## an adlayer of NO on Al/Ru-terminated RuAl(110), 1.01 nm² cell
optB88-vdW//rev-vdW-DF2 results
remark: not checked against measurements; lies above a mixture of thinner and denser layers in rev-vdW-DF2
average E_ads at 14.8 adsorbates/nm², negative for exothermic adsorption: -1.78 eV

## MoO3* on Mo(111), slab area 1.2 × 10⁻¹⁴ cm² per cell
rev-vdW-DF2 results
remark: not checked against measurements; at best metastable in rev-vdW-DF2
average E_ads at 5.0 adsorbates/nm², negative for exothermic adsorption: -6.11 eV

## CO-covered Al/Cu-terminated η2-CuAl(001) surface (axes b < c < a), slab area 1.23 × 10⁻¹⁴ cm² per cell
r²SCAN+rVV10//rev-vdW-DF2 results
remark: not checked against measurements
average E_ads at 0.8 adsorbates/nm², negative for exothermic adsorption: -0.79 eV
average E_ads at 4.1 adsorbates/nm², negative for exothermic adsorption: -0.77 eV
average E_ads at 5.7 adsorbates/nm², negative for exothermic adsorption: -0.77 eV
average E_ads at 8.1 adsorbates/nm², negative for exothermic adsorption: -0.77 eV
average E_ads at 9.7 adsorbates/nm², negative for exothermic adsorption: -0.77 eV
average E_ads at 12.2 adsorbates/nm², negative for exothermic adsorption: -0.68 eV

## NO* on Ir(100), slab area 1.19 × 10⁻¹⁴ cm² per cell
rev-vdW-DF2 results
average E_ads at 0.8 adsorbates/nm², negative for exothermic adsorption: -2.60 eV
average E_ads at 3.4 adsorbates/nm², negative for exothermic adsorption: -2.62 eV
average E_ads at 5.0 adsorbates/nm², negative for exothermic adsorption: -2.59 eV
average E_ads at 6.7 adsorbates/nm², negative for exothermic adsorption: -2.57 eV
average E_ads at 8.4 adsorbates/nm², negative for exothermic adsorption: -2.53 eV
average E_ads at 10.1 adsorbates/nm², negative for exothermic adsorption: -2.49 eV